DFT results

1. BrClLuS$_2$Sc (space group Pmm2): r2SCANh (remark: doubtful: it includes the strain energy of another functional's geometry) energy of mixing from LuScS2Br2 and LuScS2Cl2 in the Pmm2 structure 4.193 meV/atom
2. ordered LuScS$_2$Br$_{0.5}$Cl$_{1.5}$ (space group Fmm2): DFT-r2SCAN (remark: doubtful: it includes the strain energy of another functional's geometry) energy of mixing from LuScS2Br2 and LuScS2Cl2 in the Pmm2 structure 2.701 meV/atom